Task: estimate the HSE06 ΔSCF result for a Zr atom (bonded to 6 O at 2.07 to 2.33 Å; 2.1 Å from the defect's centre; 4.0 Å into the orthorhombic Hf0.5Zr0.5O2 from the interface) at an O vacancy (charge 0; 4.5 Å into the orthorhombic Hf0.5Zr0.5O2 from the interface) in a stack of orthorhombic Hf0.5Zr0.5O2(100) on amorphous SiO2 (remark: atoms' shifts narrowly missed their lab check; one small model of the interface; the alloy is an ordered stand-in).
Answer: core-level Zr 3d binding-energy shift (relative to the same atom without the defect) -1.18 eV

Task: estimate the LAK ΔSCF on r²SCAN geometries result for an O atom (bonded to 1 Si at 1.61 Å and 1 Ti at 1.89 Å with an angle of 99°; bonded to the added Ti; 3.3 Å into the amorphous SiO2 from the electrode's outer plane) at Ti on Si's site (2.5 Å into the amorphous SiO2 from the electrode's outer plane) in a stack of Mo(110)/a-SiO₂/Mo(110) stack with 1.8 extra O atoms per nm² (remark: atoms' shifts narrowly missed their lab check; one small model of the interface; the stack has a lower, rebuilt form; includes a wider rearrangement of the stack; the shift's zero is unsure by a few tenths of an eV).
Answer: core-level O 1s binding-energy shift (relative to the mean line 3 to 5.5 Å from the metal in the amorphous SiO2 without the defect) -1.98 eV

Task: estimate the RPBE//rev-vdW-DF2 result for AlH3(N(CH3)3) adsorbed on Al-terminated γ-TiAl(110) precovered with 6.6 I per nm² (1.37 nm² cell) (remark: the same calculation in rev-vdW-DF2 missed its lab check on clean surfaces; the layer rearranges into a higher form than its reference, and a lower one may exist; it may split as it lands; may include a further rebuilding of the surface; it binds differently on the clean surface).
Answer: change in adsorption energy from the clean surface (positive if weaker) 1.52 eV

Task: estimate the r2SCAN meta-GGA result for antiferroelectric orthorhombic (Pbca) HfO₂ doped with carbon at 3.12% of the anion sites and compensated by vacancies at 3.12% of the oxygen sites (stress-free, Hf32C2O60 cell) (remark: not checked against measurements).
Answer: computed band gap (counting any defect levels) 2.73 eV